Calculated properties

DFT (PBE) run on Ga2Ir2Y (space group #129) finished: modulus of rigidity = 28.1 GPa, E-modulus = 79 GPa
r²SCAN+rVV10 run on Cu2ZnSnSe4 (space group I-42m) finished: modulus of rigidity = 26 GPa, E-modulus = 70 GPa
r2SCAN meta-GGA run on AlCoGa2Ru2 (space group #123) finished: modulus of rigidity = 103 GPa, E-modulus = 264 GPa
r²SCAN+rVV10 run on rock-salt HgS finished: modulus of rigidity = 16 GPa, E-modulus = 45 GPa
r²SCAN+rVV10 run on F6In2Si (space group #225) finished: modulus of rigidity = 3.3 GPa, E-modulus = 9.5 GPa
DFT (PBE) run on DyNi4In (space group F-43m) finished: modulus of rigidity = 53.8 GPa, E-modulus = 142 GPa
r2SCAN meta-GGA run on SnYZr (space group #62) finished: modulus of rigidity = 44 GPa, E-modulus = 112 GPa
r2SCAN meta-GGA run on Cd3O5RbRh (space group #10) finished: modulus of rigidity = 49 GPa, E-modulus = 132 GPa
r2SCAN meta-GGA run on AlCa2Si2 (space group #63) finished: modulus of rigidity = 38 GPa, E-modulus = 94 GPa
r2SCAN meta-GGA run on GaHfSi (space group #63) finished: modulus of rigidity = 85.6 GPa, E-modulus = 210 GPa
r2SCAN meta-GGA run on AsHgK (space group #194) finished: modulus of rigidity = 18 GPa, E-modulus = 45 GPa
r2SCAN meta-GGA run on BePtV (space group #194), NSP calculation finished: modulus of rigidity = 66 GPa, E-modulus = 180 GPa